We ran r²SCAN on the tetragonal Cs₂MoOCl₅ (100) surface (I4mm) (10.7 Å thick film) and found that its electron affinity is 4.6 eV.
When the monoclinic LaAuO₃ (100) surface (P2₁/m) (11.4 Å thick film) is calculated with r2SCAN+rVV10, the electron affinity is 2.4 eV.
When the orthorhombic TlI₃ (010) surface (Pnma) (15.5 Å thick film) is calculated with r²SCAN, the electron affinity is 4.5 eV.
When the monoclinic Ni₅O₈ (100) surface (C2/m) (9.0 Å thick film) is calculated with HSE06 (remark: not the ground state), the electron affinity is 4.3 eV.
When a nanosheet of monoclinic Sn₃GeS₄Se₄ (Pm) (1 ML) is calculated with rVV10, the electron affinity is 5.7 eV.
We ran SG4 on the monoclinic Zr₂NiS₄ (010) surface (Cm) (3.6 Å thick film) and found that its electron affinity is 4.4 eV.
We ran r²SCAN on the trigonal Cs₃ClBr₂ (101̄0) surface (P3̄m1) (4.3 Å thick film) and found that its electron affinity is 1.1 eV.
When the (010) surface of In5N2As2Sb (Cm) (8.0 Å film) is calculated with r2SCAN+rVV10, the electron affinity is 4.2 eV.
We ran r2SCAN+D3(BJ)-ATM on the rhombohedral KLaS₂ (112̄0) surface (R3̄m) (10.6 Å thick film) and found that its electron affinity is 1.9 eV.
We ran HSEsol on the tetragonal In₂BSb₃ (100) surface (I4̄m2) (4.2 Å thick film) and found that its electron affinity is 4.0 eV.
When the (100) surface of CsRbTlSb (Imm2) (9.2 Å film) is calculated with PBEsol, the electron affinity is 1.8 eV.
When the orthorhombic Sc₃InGaN₅ (010) surface (Imm2) (9.0 Å thick film) is calculated with HSE06, the electron affinity is 2.5 eV.
When a nanosheet of monoclinic CoAlCl₆ (C2) (3L) is calculated with r2SCAN+rVV10, the electron affinity is 5.5 eV.
We ran HSE06 on the monoclinic SiGe (010) surface (P2₁/m) (d_slab = 5.9 Å, hydrogen termination) and found that its electron affinity is 2.9 eV.
When a sheet of CdCl2 (R-3m) (2 layers) is calculated with HSE06@PBE, the electron affinity is 3.8 eV.
When a nanosheet of orthorhombic BSe (Fmm2) (1 ML) is calculated with HISS, the electron affinity is 2.5 eV.